{"compound": "zinc-blende ZnS", "space_group": "#216", "measured": "thermal conductivity 27.2 W/(m K) (298 K, multispectral-grade CVD)", "method": "Boltzmann equation in the hybrid HSE06", "relative coherence contribution to the lattice thermal conductivity at 300 K (BTE, HSE06) [%]": 1.01, "κL anisotropy (max/min) at 300 K from the HSE06 phonon BTE": 1.00, "phonon thermal conductivity κph at 300 K in the direction of poorest heat conduction, calculated with HSE06 [W/mK]": 35.4, "HSE06 mean relative line width of the phonon modes at 300 K from the Peierls-Boltzmann equation [%]": 1.93, "mean phonon thermal conductivity at 300 K from Boltzmann transport with the HSE06 hybrid functional [W/mK]": 35.43}